Simulation summary

1. monoclinic Al2Cu2S3Se in C2: SevenNet-0 (machine-learned potential) shear modulus (Hill average) 28.32 GPa, Young's modulus (Hill average) 75.21 GPa, highest zone-centre vibration of the computed cell 396.2 cm⁻¹, energy of mixing from CuAlSe2 and CuAlS2 in the I-42d structure 6.471 meV/atom, Poisson's ratio (Hill average) 0.328, longitudinal speed of sound in a polycrystal 5.402 km/s
2. trigonal S5SeSn2Zr in P3m1: PET-OMat-S+D3(BJ) (machine-learned potential) shear modulus (Hill average) 22.76 GPa, Young's modulus (Hill average) 57.20 GPa, elastic constant C11 123.7 GPa, elastic constant C12 34.22 GPa, elastic constant C13 13.97 GPa, elastic constant C33 40.03 GPa
3. Cd2Sn3O8 in C2/m: PBEsol shear modulus (Hill average) 35.71 GPa, Young's modulus (Hill average) 96.84 GPa, Poisson's ratio (Hill average) 0.356, longitudinal speed of sound in a polycrystal 4.902 km/s, transverse speed of sound in a polycrystal 2.319 km/s
4. Pb2Ge3 in R3m: PET-OMAD-S (machine-learned potential) shear modulus (Hill average) 17.34 GPa, Young's modulus (Hill average) 45.89 GPa, elastic constant C11 70.63 GPa, elastic constant C12 32.57 GPa, elastic constant C13 25.89 GPa, elastic constant C33 80.31 GPa
5. BeCdZn2S4 in I-42m: PET-OMat-S (machine-learned potential) shear modulus (Hill average) 33.70 GPa, Young's modulus (Hill average) 87.03 GPa, elastic constant C11 102.3 GPa, elastic constant C12 56.55 GPa, elastic constant C13 54.47 GPa, elastic constant C33 91.52 GPa
6. cubic Ba2LuO6P in Fm-3m: vdW-DF2 shear modulus (Hill average) 84.76 GPa, Young's modulus (Hill average) 211.7 GPa, elastic constant C11 227.3 GPa, elastic constant C12 97.14 GPa, elastic constant C44 101.2 GPa
7. rhombohedral GePb2Sn2 in R-3m: PET-MAD-S 1.6 (machine-learned potential) shear modulus (Hill average) 18.02 GPa, Young's modulus (Hill average) 47.11 GPa, elastic constant C11 66.92 GPa, elastic constant C12 29.10 GPa, elastic constant C13 26.05 GPa, elastic constant C33 70.66 GPa
8. monoclinic AgCdCuS2SiTe2 in C2: PBEsol shear modulus (Hill average) 19.09 GPa, Young's modulus (Hill average) 51.69 GPa, highest zone-centre vibration of the computed cell 436.4 cm⁻¹, energy of mixing from Cu2CdSiS2Te2 and Ag2CdSiS2Te2 in the Fmm2 structure -1.803 meV/atom, Poisson's ratio (Hill average) 0.354, longitudinal speed of sound in a polycrystal 3.945 km/s
9. CuPt-ordered Ga2PAs in R3m: r2SCAN shear modulus (Hill average) 52.98 GPa, Young's modulus (Hill average) 130.4 GPa, elastic constant C11 160.7 GPa, elastic constant C12 45.56 GPa, elastic constant C13 36.30 GPa
10. tetragonal GaIr3V2 in P4/mmm: SevenNet-l3i5 (machine-learned potential) shear modulus (Hill average) 33.77 GPa, Young's modulus (Hill average) 96.23 GPa, elastic constant C11 322.4 GPa, elastic constant C12 132.4 GPa, elastic constant C13 181.3 GPa, elastic constant C33 291.9 GPa
11. rhombohedral As4Ir4SSe3 in R3: PET-OMAD-S (machine-learned potential) shear modulus (Hill average) 96.19 GPa, Young's modulus (Hill average) 240.6 GPa, elastic constant C11 279.2 GPa, elastic constant C12 88.40 GPa, elastic constant C13 108.7 GPa, elastic constant C33 278.1 GPa
12. monoclinic N4TiZn2Zr in P2/m: PBEsol shear modulus (Hill average) 60.76 GPa, Young's modulus (Hill average) 166.5 GPa, highest zone-centre vibration of the computed cell 662.6 cm⁻¹, Poisson's ratio (Hill average) 0.370, longitudinal speed of sound in a polycrystal 6.738 km/s, transverse speed of sound in a polycrystal 3.058 km/s
13. trigonal Li3S3ScTe3Y2 in P31m: PET-MAD-S 1.6 (machine-learned potential) shear modulus (Hill average) 19.45 GPa, Young's modulus (Hill average) 50.42 GPa, highest zone-centre vibration of the computed cell 386.9 cm⁻¹, energy of mixing from LiYSTe and LiScSTe in the P3m1 structure 2.691 meV/atom, Poisson's ratio (Hill average) 0.296, longitudinal speed of sound in a polycrystal 4.155 km/s
14. tetragonal GaMg4Sn in P4/mmm: PET-OMAD-S (machine-learned potential) shear modulus (Hill average) 20.14 GPa, Young's modulus (Hill average) 51.86 GPa, elastic constant C11 65.01 GPa, elastic constant C12 27.23 GPa, elastic constant C13 28.67 GPa, elastic constant C33 67.21 GPa
15. La6Sb3Se2S in C2/m: MACE-MPA-0 (machine-learned potential) shear modulus (Hill average) 33.72 GPa, Young's modulus (Hill average) 84.98 GPa, highest zone-centre vibration of the computed cell 186.8 cm⁻¹, energy of mixing from La2SbSe and La2SbS in the P4/mmm structure -0.280 meV/atom, Poisson's ratio (Hill average) 0.260, longitudinal speed of sound in a polycrystal 4.122 km/s
16. orthorhombic AgAuCa in Imm2: PET-OMAD-S (machine-learned potential) shear modulus (Hill average) 17.04 GPa, Young's modulus (Hill average) 47.07 GPa, Poisson's ratio (Hill average) 0.381, longitudinal speed of sound in a polycrystal 3.187 km/s, transverse speed of sound in a polycrystal 1.396 km/s, elastic Debye temperature 167.9 K
17. tetragonal As4GeMg2Sn in I-4: PET-MAD-S 1.6 (machine-learned potential) shear modulus (Hill average) 25.11 GPa, Young's modulus (Hill average) 65.21 GPa, elastic constant C11 78.03 GPa, elastic constant C12 42.53 GPa, elastic constant C13 43.96 GPa, elastic constant C33 69.07 GPa
18. triclinic AlF6KSn in P1: r2SCAN shear modulus (Hill average) 15.13 GPa, Young's modulus (Hill average) 38.09 GPa, Poisson's ratio (Hill average) 0.258, longitudinal speed of sound in a polycrystal 3.473 km/s, transverse speed of sound in a polycrystal 1.983 km/s, elastic Debye temperature 270.1 K
19. trigonal As2Li3Y in P-3m1: PET-MAD-S 1.6 (machine-learned potential) shear modulus (Hill average) 43.78 GPa, Young's modulus (Hill average) 104.1 GPa, elastic constant C11 124.0 GPa, elastic constant C12 27.48 GPa, elastic constant C13 21.82 GPa, elastic constant C33 113.0 GPa
20. orthorhombic Mo5Ta3 in Fmmm: PET-MAD-S 1.6 (machine-learned potential) shear modulus (Hill average) 80.09 GPa, Young's modulus (Hill average) 208.3 GPa, Poisson's ratio (Hill average) 0.301, longitudinal speed of sound in a polycrystal 4.671 km/s, transverse speed of sound in a polycrystal 2.493 km/s, elastic Debye temperature 325.9 K
21. trigonal K3LuO8Ta2 in P-3m1: PBEsol shear modulus (Hill average) 23.79 GPa, Young's modulus (Hill average) 60.42 GPa, elastic constant C11 98.16 GPa, elastic constant C12 28.15 GPa, elastic constant C13 11.66 GPa
22. Be2CdHgS4 in I-4: MACE-MPA-0+D3(BJ) (machine-learned potential) shear modulus (Hill average) 31.97 GPa, Young's modulus (Hill average) 84.50 GPa, elastic constant C11 111.2 GPa, elastic constant C12 66.94 GPa, elastic constant C13 66.79 GPa, elastic constant C33 91.86 GPa
23. orthorhombic BeS2Zn in Pmn2_1: PET-OMat-S+D3(BJ) (machine-learned potential) shear modulus (Hill average) 47.36 GPa, Young's modulus (Hill average) 120.0 GPa, energy relative to the P-4m2 structure -7.59 meV/atom, Poisson's ratio (Hill average) 0.267, longitudinal speed of sound in a polycrystal 6.533 km/s, transverse speed of sound in a polycrystal 3.686 km/s
24. Li2CdPbO4 in I-42m: PBEsol shear modulus (Hill average) 21.11 GPa, Young's modulus (Hill average) 56.32 GPa, elastic constant C11 152.4 GPa, elastic constant C12 70.35 GPa, elastic constant C13 59.79 GPa
25. monoclinic CNTa4 in C2/m: PET-OMat-S (machine-learned potential) shear modulus (Hill average) 110.9 GPa, Young's modulus (Hill average) 289.8 GPa, Poisson's ratio (Hill average) 0.306, longitudinal speed of sound in a polycrystal 5.127 km/s, transverse speed of sound in a polycrystal 2.708 km/s, elastic Debye temperature 376.5 K
26. trigonal AsBaO6Sb in P312: PET-OMAD-S+D3(BJ) (machine-learned potential) shear modulus (Hill average) 46.49 GPa, Young's modulus (Hill average) 121.4 GPa, elastic constant C11 220.2 GPa, elastic constant C12 101.5 GPa, elastic constant C13 57.10 GPa, elastic constant C33 122.7 GPa
27. cubic Al3GaRu4 in Im-3m: PET-OMAD-S (machine-learned potential) shear modulus (Hill average) 97.11 GPa, Young's modulus (Hill average) 251.8 GPa, highest zone-centre vibration of the computed cell 349.7 cm⁻¹, energy of mixing from RuAl and RuGa in the Pm-3m structure -4.132 meV/atom, Poisson's ratio (Hill average) 0.296, longitudinal speed of sound in a polycrystal 6.200 km/s
28. SrScF5 in P-1: PBEsol shear modulus (Hill average) 28.03 GPa, Young's modulus (Hill average) 70.53 GPa, Poisson's ratio (Hill average) 0.258, longitudinal speed of sound in a polycrystal 4.907 km/s, transverse speed of sound in a polycrystal 2.801 km/s
29. triclinic Al2O11Sn4 in P-1: r2SCAN+D3(BJ) shear modulus (Hill average) 70.89 GPa, Young's modulus (Hill average) 184.8 GPa, highest zone-centre vibration of the computed cell 1026 cm⁻¹, Poisson's ratio (Hill average) 0.303
30. La6SbPSe4 in C2/m: PET-OMat-S (machine-learned potential) shear modulus (Hill average) 30.76 GPa, Young's modulus (Hill average) 79.42 GPa, Poisson's ratio (Hill average) 0.291, longitudinal speed of sound in a polycrystal 4.128 km/s, transverse speed of sound in a polycrystal 2.240 km/s, elastic Debye temperature 241.1 K
31. triclinic Mg3S2Se2Te2Zn3 in P1: MACE-MPA-0 (machine-learned potential) shear modulus (Hill average) 19.45 GPa, Young's modulus (Hill average) 51.34 GPa, highest zone-centre vibration of the computed cell 320.1 cm⁻¹, energy of mixing from Zn3SSeTe and Mg3SSeTe in the Cm structure 26.78 meV/atom, Poisson's ratio (Hill average) 0.320, longitudinal speed of sound in a polycrystal 4.305 km/s
32. tetragonal Cd4S4TeZn in I-4m2: Stillinger-Weber (force field) shear modulus (Hill average) 30.24 GPa, Young's modulus (Hill average) 78.17 GPa, elastic constant C11 113.7 GPa, elastic constant C12 34.26 GPa, elastic constant C13 44.32 GPa, elastic constant C33 92.72 GPa